crystal, functional, result
orthorhombic PtGe (001)/trigonal Si₃N₄ (101̄0), r2SCAN+rVV10, d_min (film–substrate) 1.82 Å; interface dipole Δ 0.133 eV
"cubic MgPd (110)/rhombohedral NdAlO₃ (011̄2), fit 3", r2SCAN+rVV10, d_min (film–substrate) 1.96 Å
Fd-3m SrPd2(111) on P63/mmc MoSe2(0001), r2SCAN+rVV10, d_min (film–substrate) 2.72 Å; interface dipole Δ -1.52 eV
"rhombohedral Ba₂NF (101̄4)/cubic InP (100), fit 2", r2SCAN+rVV10, d_min (film–substrate) 1.70 Å